Computed values

## cuprous aluminate (space group Pna21), (100) surface, film thickness 7.8 Å
MACE-MPA-0 (machine-learned potential) results
γ_surf: 0.8 J/m2

## stishovite (SiO2) (space group P42/mnm), (100) surface, 16.9 Å film
SCAN results
remark: doubtful: it includes the strain energy of another functional's geometry
γ_surf: 1.4 J/m2
observed: SiO2 (amorphous): mean surface energy = 0.26 J/m² (296 K, total surface energy, anhydrous, heat of solution)